Computed values

With r2SCAN, we obtain for substitutional C on the Si site complexed with substitutional C on the O site in alpha-quartz SiO2 (charge 0, atom: C with 2 O at 1.33 to 1.34 Å and 1 C at 1.36 Å, part of the defect) a ground-state q_Bader(C) of 1.07 e.